{"formula": "BaGa₂Sb₂", "sg": "Pnma", "xc": "r²SCAN+rVV10", "me*[010] [m0]": 0.18, "me* along a [m0]": 0.45, "electron effective mass along the c axis [m0]": 1.8}
{"formula": "La6CoIrAu2", "sg": "P21/c", "xc": "r2SCAN meta-GGA", "intraband plasma frequency [eV]": 1.88, "root-mean-square Fermi velocity [×10⁵ m/s]": 1.97, "figure of merit ρ0λ [×10⁻¹⁶ Ω m²]": 30.0, "minimum plasma frequency [eV]": 1.78, "largest intraband plasma frequency [eV]": 1.97, "ρλ along the most favorable axis [×10⁻¹⁶ Ω m²]": 27.7}